{"formula": "β-Si3N4 (0001) facet functionalized with OH at 6.0/nm² and NH at 6.0/nm²", "case": "C atom (bonded to 2 H, C and Al; C-C 1.53 Å, C-Al 2.00 Å) of intact adsorbed AlEt3, coverage 0.67 per nm²", "xc": "r2SCAN ΔSCF on r2SCAN+rVV10 geometries", "remark": "not checked against measurements; the surface is metastable, as it has a lower form", "ΔBE(C 1s) vs. C bonded to 2 H, C and Al in AlEt3(g) [eV]": -0.74, "initial-state C 1s CLS referenced to C bonded to 2 H, C and Al in AlEt3 vapor [eV]": 0.21, "screening part of the C 1s shift with respect to C bonded to 2 H, C and Al in gaseous triethylaluminium [eV]": -0.95}
{"formula": "(101) face of alpha-cristobalite SiO2 carrying 4.9 hydroxyls per square nanometre as single silanols", "case": "C atom (in a molecule with no bond to the surface; bonded to 3 H and Si; one of 3 alike) of intact adsorbed SiMe3(OH), coverage 0.61 per nm²", "xc": "HSE06 ΔSCF on r2SCAN+rVV10 geometries", "remark": "not checked against measurements", "core-level C 1s binding-energy shift (relative to C bonded to 3 H and Si in gaseous SiMe3(OH)) [eV]": 0.10}
{"formula": "amorphous HfO2 with 6.7 OH per nm²", "case": "C atom (in C2H5Zn; bonded to 2 H, C and Zn) of the adsorbed product of the step O-H* + ZnEt2 → O-ZnEt* + C2H6, coverage 0.84 per nm²", "xc": "r2SCAN ΔSCF on r2SCAN+rVV10 geometries", "remark": "not checked against measurements; one small patch, and a learned potential made the glass; the product may have lower forms", "core-level binding-energy shift of C 1s with respect to C bonded to 2 H, C and Zn in ZnEt2 vapor [eV]": -1.09, "initial-state C 1s core-level binding-energy shift relative to C bonded to 2 H, C and Zn in ZnEt2(g) [eV]": -0.05, "final-state (screening) part of the C 1s shift (relative to C bonded to 2 H, C and Zn in gaseous ZnEt2) [eV]": -1.04}